Simulation summary

Mg at the Σ17 (410)[001] symmetric tilt grain boundary in fcc Cu (occupying Cu lattice sites, 1.26 solutes per nm²) was studied in r²SCAN, where its minimum Mg-Cu internuclear distance equals 2.68 angstrom, its net Bader charge of the Mg solute atom equals 1.60 e and its expansion normal to the boundary relative to the clean boundary equals 0.06 angstrom.